Calculations on a surface O atom (bonded to Ir, and to C and Mo of the adsorbate; 0.9 Å above the adsorbate-free surface's top heavy atom) beside intact adsorbed Mo(CO)6 on Ir(111), with a quarter layer of O in fcc hollows (2×2) (coverage 0.98 per nm²) with PBEsol ΔSCF on r2SCAN+rVV10 geometries (remark: its lab check passed, but had no case like this; partly dissociated, with a bond stretched by over 18%; at best metastable, as a reacted form is lower; a bond of the surface opens) yield a core-level O 1s binding energy (from the Fermi level, calibrated to one measured line) of 532.17 eV.
Calculations on a surface O atom (bonded to H and Zn, and to Ga of the adsorbate; donating an H bond to O; 0.5 Å above the adsorbate-free surface's top heavy atom) beside the adsorbed product of the step O-H* + GaEt3 → O-GaEt2* + C2H6 on hydroxylated wurtzite ZnO(0001), with 5.6 bridging OH per nm² (coverage 0.92 per nm²) with HSE06 ΔSCF on r2SCAN+rVV10 geometries (remark: its lab check passed, but had no case like this; the slab has an unscreened polarization field; the slab's own field lowers the top's lines by roughly 0.2 eV against the substrate's; the product may have lower forms) yield a core-level O 1s binding energy (from the vacuum level of the adsorbate-free surface, calibrated to one measured line) of 534.33 eV and a core-level O 1s binding-energy shift (relative to the substrate's own line) of 1.22 eV.
Calculations on an O atom (in a molecule with no bond to the surface; bonded to C; accepting 2 H bonds from O) of intact adsorbed HCOOH on a-SiO2 (4.1 OH/nm²) (surface coverage 0.69 nm⁻²) with HSE06 ΔSCF on r2SCAN+rVV10 geometries (remark: its lab check passed, but had no case like this; one small patch, and a learned potential made the glass; the surface is metastable, as it has a lower form) yield a core-level O 1s binding energy (from the vacuum level of the adsorbate-free surface, calibrated to one measured line) of 538.78 eV and a core-level O 1s binding-energy shift (relative to the substrate's own line) of 0.61 eV.
With r2SCAN ΔSCF on r2SCAN+rVV10 geometries, we obtain for an O atom (in CO; bonded to C; one of 2 alike) of the adsorbed product of the step W(CO)5* → W(CO)4* + CO* (earlier: W(CO)6 dissociates at its bond to CO) on adsorbate-free Ru (0001) facet (surface coverage 0.99 nm⁻²) (remark: its lab check passed, but had no case like this; the product may have lower forms) a core-level O 1s binding energy (from the Fermi level, calibrated to one measured line) of 531.69 eV.
With PBEsol ΔSCF on r2SCAN+rVV10 geometries, we obtain for a surface O atom (bonded to 2 Al, and to Al of the adsorbate; accepting an H bond from O; level with the adsorbate-free surface's top heavy atom) beside the adsorbed product of the step O-AlMe2* + O3 → O-AlMe(OOOMe)* (earlier: AlMe3 monomer binds at O-H and loses Me as CH4) on hydroxylated α-Al2O3(0001), with 15.3 bridging OH per nm² (coverage 0.73 per nm²) (remark: its lab check passed, but had no case like this; the product may have lower forms) a core-level O 1s binding energy (from the vacuum level of the adsorbate-free surface, calibrated to one measured line) of 534.04 eV and a core-level O 1s binding-energy shift (relative to the substrate's own line) of -0.30 eV.
With r2SCAN ΔSCF on r2SCAN+rVV10 geometries, we obtain for an O atom (bonded to O, and to Ti of the surface; one of 2 alike) of intact adsorbed O3 on clean TiN(100) surface (surface coverage 0.86 nm⁻²) (remark: its lab check passed, but had no case like this; at best metastable, as a reacted form is lower) a core-level O 1s binding energy (from the Fermi level, calibrated to one measured line) of 530.94 eV.
With r2SCAN ΔSCF, we obtain for an O atom (bonded to 3 Mo at 2.00 to 2.10 Å; 1.2 Å outside the electrode's outer plane) in a stack of sandwich of non-crystalline SiO2 between molybdenum (110) slabs enriched in oxygen by 1.8 atoms per nm² (remark: atoms' shifts narrowly missed their lab check; one small model of the interface; the stack has a lower, rebuilt form; the oxide's binding energies are probably too high) a core-level O 1s binding energy (from the Fermi level, calibrated to one measured line) of 530.19 eV.
Calculations on a surface O atom (bonded to H and Ga, and to Mo of the adsorbate; 0.4 Å below the adsorbate-free surface's top heavy atom) beside the adsorbed product of the step O-H* + MoO2Cl2 → O-MoO2Cl* + HCl on a-InGaZnO4 (6.9 OH/nm²) (surface coverage 0.86 nm⁻²) with PBEsol ΔSCF on r2SCAN+rVV10 geometries (remark: its lab check passed, but had no case like this; one small patch, and a learned potential made the glass; the surface is metastable, as it has a lower form; the product may have lower forms) yield a core-level O 1s binding energy (from the vacuum level of the adsorbate-free surface, calibrated to one measured line) of 537.06 eV and a core-level O 1s binding-energy shift (relative to the substrate's own line) of 2.41 eV.
With r2SCAN ΔSCF on r2SCAN+rVV10 geometries, we obtain for a surface O atom (bonded to 3 Zr, and to Hf of the adsorbate; 0.2 Å below the adsorbate-free surface's top heavy atom) beside the adsorbed product of the step HfCl4 → HfCl3* + Cl* on bare monoclinic ZrO2(-111) (coverage 0.75 per nm²) (remark: its lab check passed, but had no case like this; the product may have lower forms) a core-level O 1s binding energy (from the vacuum level of the adsorbate-free surface, calibrated to one measured line) of 535.75 eV, a core-level O 1s binding-energy shift (relative to the substrate's own line) of 0.60 eV, an initial-state part of the O 1s shift (relative to the substrate's own line) of 0.48 eV and a final-state (screening) part of the O 1s shift (relative to the substrate's own line) of 0.12 eV.
Calculations on an O atom (in a molecule with no bond to the surface; bonded to C; accepting an H bond from O) of intact adsorbed HCOOH on (2×1)-reconstructed Si(100) surface with one Si–OH and one Si–H per dimer, all Si–OH on the same side of the row (surface coverage 0.85 nm⁻²) with r2SCAN ΔSCF on r2SCAN+rVV10 geometries (remark: at best metastable, as a reacted form is lower; less sure, as electrons probably drifted into a level that the hole pulls down) yield a core-level O 1s binding energy (from the vacuum level of the adsorbate-free surface, calibrated to one measured line) of 536.93 eV.
With r2SCAN ΔSCF on r2SCAN+rVV10 geometries, we obtain for an O atom (bonded to C, and to Hf of the surface) of intact adsorbed Mo(CO)6 on fluorinated m-HfO2(-111) at a coverage of 18.3 F atoms nm⁻² (surface coverage 0.76 nm⁻²) (remark: its lab check passed, but had no case like this; the surface is metastable, as it has a lower form; a bond of the surface opens) a core-level O 1s binding energy (from the vacuum level of the adsorbate-free surface, calibrated to one measured line) of 539.74 eV, a core-level O 1s binding-energy shift (relative to the substrate's own line) of 1.91 eV, an initial-state part of the O 1s shift (relative to the substrate's own line) of 1.49 eV and a final-state (screening) part of the O 1s shift (relative to the substrate's own line) of 0.42 eV.
Calculations on the mean line of the regular O atoms inside the amorphous Al2O3 in a stack of orthorhombic Hf0.5Zr0.5O2(100) on amorphous Al2O3 with r2SCAN ΔSCF on HSE06 geometries (remark: one small model of the interface; the alloy is an ordered stand-in; includes this model's interface dipole) yield a core-level O 1s binding energy (from the valence band maximum of orthorhombic Hf0.5Zr0.5O2, calibrated to one measured line) of 528.93 eV.
With PBEsol ΔSCF on r2SCAN+rVV10 geometries, we obtain for a surface O atom (bonded to H and 3 La; 0.2 Å below the adsorbate-free surface's top heavy atom) beside the adsorbed product of the step O-H* + MoO2Cl2 → O-MoO2Cl* + HCl on hydroxyl-covered hexagonal La2O3(0001) bearing 10.0 OH groups per square nanometer (surface coverage 0.83 nm⁻²) (remark: its lab check passed, but had no case like this; one of several forms of this termination; the surface is metastable, as it has a lower form; the product may have lower forms; a little less sure, as it converged slowly) a core-level O 1s binding energy (from the vacuum level of the adsorbate-free surface, calibrated to one measured line) of 534.36 eV.
With r2SCAN ΔSCF on r2SCAN+rVV10 geometries, we obtain for an O atom (in C5H9O2; bonded to H and C; donating an H bond to O) of reacted acetylacetone (enol) (turned into C5H9O2 (with H from the slab, on Si)) on (2×1)-reconstructed Si0.5Ge0.5(100) with each dimer atom capped by a single H (surface coverage 0.82 nm⁻²) (remark: one random arrangement of the alloy; other products may be lower) a core-level O 1s binding energy (from the vacuum level of the adsorbate-free surface, calibrated to one measured line) of 537.38 eV.
Calculations on an O atom (in C5O5W; bonded to C; O-C 1.15 Å; one of 3 alike) of reacted W(CO)6 (split into C5O5W (on Mo and O) and CO (on Mo)) on Mo(110)-(2×1)-O (θ = 1/2, 3-fold hollow sites) (surface coverage 0.89 nm⁻²) with RPBE ΔSCF on r2SCAN+rVV10 geometries (remark: its lab check passed, but had no case like this; other products may be lower) yield a core-level O 1s binding energy (from the Fermi level, calibrated to one measured line) of 532.43 eV.
Calculations on an O atom (in C3H9OSi; bonded to Si, and to 2 Al and Ru of the surface) of reacted SiMe3(OMe) (split into C3H9OSi (on Al and Ru) and CH3 (on Al and Ru)) on bare RuAl(110) (coverage 1.00 per nm²) with RPBE ΔSCF on r2SCAN+rVV10 geometries (remark: its lab check passed, but had no case like this; other products may be lower) yield a core-level O 1s binding energy (from the Fermi level, calibrated to one measured line) of 531.30 eV.